First-principles data

When an Au dopant on a C site in WC (space group P-6m2, hexagonal) is calculated with PBEsol on r²SCAN geometries (remark: not checked against measurements), the solution energy (against bulk Au and diamond) is 9.76 eV.